Simulation summary

Q: What does r2SCAN+rVV10 give for a (11-20) slab in vacuum with 5 cation layers cleaved from bulk wurtzite ZnO (space group P6_3mc) (without adsorbed species) (remark: not checked against measurements)?
A: The surface stress f_xx (x along the 5.20 Å cell edge, tensile > 0) is -0.80 N/m, the in-plane surface stress normal to the 5.20 Å lattice vector (positive = tensile) is -0.27 N/m and the absolute value of the shear surface stress τ_xy with x parallel to the 5.20 Å lattice vector is 0.00 N/m.

Task: estimate the r2SCAN+rVV10 result for a nonpolar o-phase (Pbcn) HfO2 (110) film with 4 layers of metal ions and vacuum on both sides (Miller indices referred to a 4.9 × 5.7 × 5.2 Å cell, clean surface) (remark: not checked against measurements).
Answer: surface stress f_xx (x along the 5.20 Å cell edge, tensile > 0) -3.08 N/m, in-plane surface stress normal to the 5.20 Å lattice vector (positive = tensile) -0.53 N/m and absolute value of the shear surface stress τ_xy with x parallel to the 5.20 Å lattice vector 0.02 N/m